Computed values

Calculations on the point defect Ni_i in 4H-SiC in P63mc (4H polytype, charge +1, spin 1/2, about Cs symmetry, nucleus: Ni with 4 C at 1.90 to 2.07 Å and 6 Si at 2.22 to 2.37 Å, part of the defect and with the most spin) with r²SCAN on HSE06 geometries (remark: transition-metal guests' couplings missed their lab check; much of the isotropic part may be the PAW potential's error; the orbital term is left out, and may be large) yield a Fermi contact term for ⁶¹Ni of 31.8 MHz. Calculations on the point defect Ni_i in α-GaN (charge +1, spin 1/2, about Cs symmetry, nucleus: Ni with 3 N at 1.92 to 1.98 Å and 6 Ga at 2.31 to 2.46 Å, part of the defect and with the most spin) with PBEsol on HSE06 geometries (remark: transition-metal guests' couplings missed their lab check; much of the isotropic part may be the PAW potential's error; the orbital term is left out, and may be large) yield a Fermi contact term for ⁶¹Ni of 49.8 MHz.